Computed values

RPBE ΔSCF on r2SCAN+rVV10 geometries predicts that a C atom (bonded to 3 H and N; one of 3 alike) of intact adsorbed AlH3(NMe3) on clean (010)-oriented NiSi surface (Pnma convention, b shorter than a and c) (adsorbed at a surface density of 0.89 × 10¹⁴ per cm²) (remark: not checked against measurements; the thin slab distorts; the surface is metastable, as it has a lower form; at best metastable, as a reacted form is lower; the hole is probably overscreened in this small cell) has a core-level C 1s binding-energy shift (relative to C bonded to 3 H and N in gaseous AlH3(NMe3), after adding the adsorbate-free surface's work function) of -0.08 eV.